Calculated properties

harmonic transition-state theory on rev-vdW-DF2 run on Br atom transfer from adsorbed SiBr2N(CH3)2 to the Si-terminated (112) surface of tetragonal MoSi2, leaving SiBrN(CH3)2* (remark: this method missed its lab check on barriers) finished: lg(k_fwd/s⁻¹) at 200 °C = 11.6, lg(k_fwd/s⁻¹) at 300 °C = 11.8, lg(k_fwd/s⁻¹) at 400 °C = 11.9, log10 of the reverse rate coefficient in s⁻¹ per surface site at 300 °C, for unit coverages of the reacting species = 9.7
r²SCAN run on HfSiO4 (space group I41/amd), Ge on Hf's site, charge 0, atom: O with 1 Si at 1.60 Å and 1 Hf at 2.02 Å, 2.7 Å from the defect finished: ground-state q_Bader(O) = -1.48 e, O Bader charge variation ΔQ with respect to the perfect lattice = 0.01 e
GGA-PBEsol run on the Al vacancy on Al-terminated θ-CuAl2(211), ideal cut, lowest-energy termination (remark: not checked against measurements; this ideal face wouldn't be stable in equilibrium) finished: effective formation energy with chemical potentials set by the stoichiometric bulk crystal at 300 °C = 0.42 eV
scalar-relativistic r²SCAN run on single gas-phase pair of neutral Zr and Tl atoms, lowest electronic state found, the interaction energy over the bare nuclei's repulsion (remark: not checked against measurements; r2SCAN's free Zr atom has a configuration that isn't the lowest in CCSD(T); lacks spin-orbit coupling, which matters here) finished: screening function at r = 1.8 Å = 0.000439, screening function at r = 2 Å = 0.000197, screening function at r = 2.2 Å = 4.97e-05, screening function at r = 2.4 Å = -3.52e-05, screening function at r = 2.6 Å = -7.82e-05
r²SCAN run on amorphous InGaZnO4 quenched at 270 K/ps, Ga atom (bonded to 4 O; 3.17 Å from the defect) at interstitial H (charge -1; as H on metal; nearest metals In at 1.8 Å, Zn at 2.0 Å, Zn at 2.5 Å, Ga at 3.2 Å and Zn at 3.2 Å) (remark: not checked against measurements; a learned potential made the glass; usually not the lowest form at this charge; includes a lasting rearrangement of the glass; without the cell's charged background, about 0.2 eV higher per unit of positive charge; with the core hole its sign may differ) finished: Ga 1s BE shift (initial state only) vs. mean Ga BE of the defect-free film = 0.01 eV, initial-state Ga 1s core-level binding energy shift relative to the same atom in the defect-free structure = -0.01 eV
rev-vdW-DF2 run on CH3CHCH2 adsorbed on C54-TiSi2(111) with Si termination finished: d(C_ads–Si_surf), shortest = 1.96 Å, d(C_ads–Ti_surf), shortest = 2.55 Å, max. C-H bond length (adsorbate) = 1.12 Å, d_C–C of the adsorbed species = 1.53 Å
LC-ωPBE-D3(BJ)/SMD//B3LYP-D4 run on the aqueous cleavage of the Si-Ge bond of Si(GeH3)F2-GeH3 (a cluster model of SiGe) by OH⁻, 3 further explicit waters, etchant at 1 mol/L, associative path (remark: this method missed its lab check; the change with temperature is unreliable; rough, as its top isn't a saddle; ωB97M-V's barriers for Ge and SiGe are far above those from measured etch rates) finished: base-10 logarithm of the per-bond Eyring rate in s⁻¹ at 80 °C and an etchant concentration of 1 mol L⁻¹ = 4.8
transition-state theory on optB88-vdW//r²SCAN+rVV10 run on amorphous Al2O3 surface with an OH density of 7.2 nm⁻², isopropanol adsorbed, 1.11 nm² cell, gas at 10 Pa (remark: not checked against measurements; one patch of a glass that a learned potential made; the slab has a lower form) finished: lg θeq for molecular adsorption at 250 °C, with no reactions considered = -1.8
a mean-field microkinetic model on rev-vdW-DF2 (worse than guessing on published processes) run on thermal ALD cycle MoCl4 / purge / SiH4 / purge for Mo on Mo(110), doses: 10 Pa for 2 s then 100 Pa for 10 s, with 5 s purges (remark: this model missed its lab check; some by-products' volatility is assumed; rests on which adsorbates are assumed to crowd each other; the precursor may go on decomposing, so the real window may end far lower; the film may be impure) finished: T_low of the atomic layer deposition window, scanned from 50 to 400 °C = 400 °C, highest temperature of the ALD window, scanned from 50 to 400 °C = 400 °C
PBE0-D3(BJ) run on gas-phase reaction Ti(NEtMe)(OMe)3 → Ti(NHMe)(OMe)3 + C2H4 (remark: not checked against measurements) finished: ΔH‡_298K for a single step = 270.6 kJ mol⁻¹, activation entropy ΔS‡ at T = 298 K and p = 1 bar for a single step = -2 J/(mol K)
scalar-relativistic PBE0 run on single gas-phase pair of neutral Sc and Y atoms, lowest electronic state found, head-on collision, by centre-of-mass energy (remark: not checked against measurements) finished: internuclear separation at closest approach for E = 1 eV = 1.968 Å, internuclear separation at closest approach for E = 3 eV = 1.823 Å, internuclear separation at closest approach for E = 10 eV = 1.602 Å, internuclear separation at closest approach for E = 30 eV = 1.349 Å, internuclear separation at closest approach for E = 100 eV = 1.061 Å, internuclear separation at closest approach for E = 300 eV = 0.814 Å
LAK on r²SCAN geometries run on amorphous oxide of In and Ga in the atomic ratio 1:1, In atom (bonded to 6 O at 2.10 to 2.37 Å), defect-free, quenched sample 3 (remark: such values missed their lab check, which had only other elements; a learned potential made the glass) finished: C_Q(¹¹⁵In) = 189 MHz
HSE06 on r²SCAN+rVV10 geometries run on free-standing (010) slab of monoclinic (P21/c) Hf0.5Zr0.5O2 with 6 cation layers, Hf and Zr in alternate planes, with 2 × (O added as a peroxide) on each face per 27 Å² cell (remark: not checked against measurements; the k-mesh can miss a band edge) finished: VBM depth below the mean vacuum level of the two faces = 8.62 eV, electron affinity averaged over both surfaces = 3.75 eV, calculated energy gap (counting any surface states) = 4.87 eV
HSE06-D3(BJ)//r²SCAN+rVV10 with a ωB97M-V cluster correction run on Si(111), with one F on each top Si atom, etch step (*Si)3SiF + H2O(g) → (*Si)2SiF(OH) + *SiH (H2O breaking the Si-Si back bond), 1.15 nm² cell (remark: not checked against measurements) finished: reactant adsorption energy (negative if bound) = -0.23 eV, product energy relative to the separated reactants = -0.35 eV
ωB97M-V//ωB97X-D3(BJ) run on gas-phase dissociative ionization e⁻ + WO2Et2 → WO2Et⁺ + C2H5 + 2 e⁻ (remark: not checked against measurements) finished: 0 K thermochemical limit for the reaction = 11.51 eV
r²SCAN+rVV10 run on MeOH adsorbed on α-cristobalite SiO2(101) with 4.9 Si-CH3 per nm², coverage 0.61 per nm², intact (remark: not checked against measurements) finished: energy of adsorption, negative when adsorption is favorable = -0.40 eV
r²SCAN+rVV10 run on pseudomorphic V/Ta(110), 1 monolayer finished: vacuum level relative to the Fermi level = 3.59 eV, minimum first-layer–substrate Ta distance = 2.62 Å, net Bader charge per atom of the first layer = 0.12 e, unsigned Hirshfeld spin moment per atom in the outermost layer = 2.29 μB, top-layer εd relative to EF = 0.69 eV
PW6B95-D3(BJ)//ωB97X-D3(BJ) run on addition MoO2F2(g) + HCHO(g) → Mo(HCOO)(OH)F2(g) (remark: not checked against measurements) finished: enthalpy of the singlet transition state for step 1 of 2 relative to the separated reactants at 298 K = 41.3 kJ mol⁻¹
r²SCAN run on amorphous In-Ga-Zn-O (In:Ga:Zn = 1:1:4), O atom (bonded to 1 Ga and 2 Zn; 3.30 Å from the defect) at an O vacancy (charge 0; the missing O was bonded to 2 In and 2 Zn; nearest metals In at 1.8 Å, In at 2.2 Å, Zn at 2.4 Å, Zn at 3.0 Å and Zn at 3.4 Å) (remark: not checked against measurements; a learned potential made the glass; it may ionize in a larger cell; with the core hole its sign may differ) finished: O 1s BE shift (initial state only) vs. mean O BE of the defect-free film = -0.13 eV, initial-state O 1s core-level binding energy shift relative to the same atom in the defect-free structure = -0.01 eV
r²SCAN run on 4H-silicon carbide, complex of Si on the C site and the H interstitial, 4H polytype, charge -1, Cs symmetry finished: d_min(H–Si) at the defect = 1.563 Å, net integrated spin magnetization = 0 μB
GGA-PBEsol run on interfacial Sn in the Cu(111)/N-TaN(0001) coincidence interface (N-terminated TaN, WC structure type), one solute atom per 0.66 nm², matched at 4:3 surface cells, rotated by 30°, TaN strained by -0.6% and -0.6% (remark: not checked against measurements; an idealized interface, with no sites tried inside the TaN) finished: segregation energy at the preferred site with respect to the substitutional position in bulk Cu (negative = exothermic) = 0.04 eV
ωB97M-V/C-PCM//B3LYP-D4 run on aqueous-phase reaction SiH2(OH)-Si(GeH3)3 + H2O (Si–Si cleavage, SiGe cluster model), 3 further explicit waters, in pure water, direct path with no adduct (remark: this method missed its lab check; in ωB97M-V/SMD it lies below a neighboring minimum, so is no barrier from that side) finished: relative Gibbs energy of TS2 (hydrogen transfer, 25 °C, separated reactants as zero) = 59.9 kJ mol⁻¹
r²SCAN run on amorphous Ga-Zn oxide (Ga:Zn = 1:1), Zn atom (neighbours O at 1.93, 1.97 and 1.99 Å; H at 1.80 Å; nearest metal Zn at 2.98 Å; 1.8 Å from the defect) at an O vacancy holding two H (charge +1; as two H on metals; the missing O was bonded to 2 Ga and 1 Zn; nearest metals Ga at 2.0 Å, Zn at 2.0 Å, Ga at 2.4 Å, Zn at 3.1 Å and Ga at 3.2 Å) (remark: a learned potential made the glass; the structure isn't a minimum in HSE06; the isotropic part lacks core polarization; this form is never the stable one in HSE06) finished: isotropic part of the ⁶⁷Zn hyperfine interaction = 125 MHz, ⁶⁷Zn HFC tensor principal value of least magnitude = 115 MHz, principal value of A(⁶⁷Zn) with the second-largest magnitude = 119 MHz, ⁶⁷Zn HFC tensor principal value of greatest magnitude = 140 MHz
PBEsol ΔSCF on r²SCAN+rVV10 geometries run on clean (001)-oriented monoclinic HfO2 surface, surface Hf atom (bonded to 5 O, and to O of the adsorbate; 0.9 Å below the adsorbate-free surface's top heavy atom) beside reacted acetic acid (split into C2H3O (on Hf and O) and OH (on Hf)), coverage 0.95 per nm² (remark: its lab check passed, but had no case like this; the surface is metastable, as it has a lower form; its calibration, in a metal, may not carry over; other products may be lower; less sure for a transition metal in a compound) finished: Hf 4f7/2 core-level binding energy (CLBE, from the surface's pre-adsorption vacuum level, aligned to one measured peak) = 21.67 eV
r²SCAN-D4/SMD//B3LYP-D4 run on the aqueous cleavage of the Si-O bond of Si(OSi(OH)3)(OH)2-OSi(OH)3 (a cluster model of SiO2) by acid hydrolysis with H3O⁺, 3 further explicit waters, etchant at 1 mol/L, associative path (remark: this method missed its lab check; probably too high, as the hydronium must stay beside the bond) finished: Gibbs free energy of activation ΔG‡ at 25 °C for the greatest climb from the reactants or any previously reached minimum = 75.3 kJ mol⁻¹, base-10 logarithm of the per-bond Eyring rate in s⁻¹ at 25 °C and an etchant concentration of 1 mol L⁻¹ = -0.4
scalar-relativistic ωB97M-V run on single gas-phase pair of neutral Mg and Kr atoms, lowest electronic state found, classical scattering by the repulsive part of the potential, by centre-of-mass energy (remark: not checked against measurements) finished: momentum-transfer cross section at 100 eV = 3.61 Å², momentum-transfer cross section at 300 eV = 1.96 Å², momentum-transfer cross section at 1000 eV = 0.957 Å², momentum-transfer cross section at 3000 eV = 0.433 Å²
ωB97X-D3(BJ) run on vapor-phase conversion of TaCl5 and Si2H6 into TaHCl4 and SiH3SiH2Cl by exchange of ligands finished: 298 K reaction entropy at 1 bar = 30.2 J/(mol K), ΔZPVE from reactants to products = 2.2 kJ mol⁻¹
ωB97M(2)//PBE0-D3(BJ) run on gas-phase reaction CoCl2(NMe3) → CoCl2 + NMe3 (remark: this method missed its lab check) finished: BDE at 298 K = 126.5 kJ mol⁻¹
B2GP-PLYP-D3(BJ)//ωB97X-D3(BJ) run on gaseous Rh(MeCp), name: (methylcyclopentadienyl)rhodium (remark: the singlet is spin-contaminated, so the true gap is probably about twice this) finished: electronic energy of the singlet state with respect to the triplet state = 0.25 eV
r²SCAN+rVV10 run on HI adsorbed on bare W(110), coverage 0.88 per nm², reacted: split into I (on W) and H (on W), 1 I-H bond opened (remark: this method missed its lab check; other products may be lower) finished: E_ads for reactive adsorption from the gas phase (negative if exothermic) = -3.63 eV
rev-vdW-DF2 run on reaction CH4* → CH3* + H* on Al/Ni-terminated NiAl(110) precovered with 8.5 CH3 per nm², 0.94 nm² cell (remark: the barrier may be too high, as the path starts above the reactants' lowest state) finished: carbon-hydrogen distance in the activated complex (bond being broken) = 1.58 Å, TS imaginary mode frequency with a frozen slab (absolute value) = 1035 cm^-1, q_Bader(ads) at the TS = -0.25 e, zero-point energy correction to the forward activation energy = -0.09 eV
rev-vdW-DF2 run on Si-terminated NbSi2(10-12) with one Nb atom 3.3 Å below the surface replaced by Ru (remark: this method missed its lab check on pure metals) finished: substitutional energy of Ru at the Nb site (μ_Ru and μ_Nb from the pure solids) = 0.52 eV, segregation energy ΔE_seg referenced to a like site 4.1 Å beneath the surface (negative values favour this site) = -0.23 eV